Simulation summary

Within DFT-PBEsol, a single W atom adsorbed on Ti(0001) at a biaxial strain of −1.5% (remark: the program warned about an electronic state; functionals disagree on its spin) is found to have a distance to the nearest Ti atom (at the easiest hop's saddle) of 2.28 Å, a height above the clean surface's outermost atom (at the easiest hop's saddle) of 1.57 Å and a magnitude of its Hirshfeld spin moment (at the easiest hop's saddle) of 0.00 μB.